DFT results

compound, space group, theory, "rms displacement at 298 K (S, a) [Å]", "rms displacement at 298 K (S, b) [Å]", "rms displacement at 298 K (S, c) [Å]"
Ag2HgSiSe2S2, "C2, #5", DFT (r2SCAN), 0.136, 0.135, 0.135